Simulation summary

r2SCAN+rVV10 on r2SCAN geometries run on SiC (P63mc), cleavage through a sheet of interstitial H in the (0001) plane, 4H polytype, 12.2 H per nm² or 1 per primitive cell of the plane, neutral cell, cut between atomic planes 1.89 Å apart, with Si outermost on one side and C on the other (remark: not checked against measurements; the guests by themselves already part the crystal) finished: σ_max of the rigid traction–separation curve (estimated at the r²SCAN peak position) = 1.33 GPa, peak traction change Δσ_max/σ_max,0 relative to the pure crystal (estimated at the r²SCAN peak opening) = -97.7 %